monoclinic Ca-Mg-Al compound CaMg2Al2 in Cm, lattice fixed to that of BaMg2Al2 by PBE → electronic DOS in a window of about ±0.2 eV centered on the Fermi energy 0.448 states/eV per atom
B3 aluminum monophosphide by r2SCAN → mean atomic volume 20.5 Å³ per atom
orthorhombic tantalum tungsten sulfide TaW3S8 in Pmm2, +2% (010) biaxial strain by LDA → electronic DOS in a window of about ±0.4 eV centered on the Fermi energy 0.209 states/eV per atom
trigonal magnesium germanium nitride in P3m1 by LDA → softest optical mode frequency at q = 0 (negative if unstable) 149.1 1/cm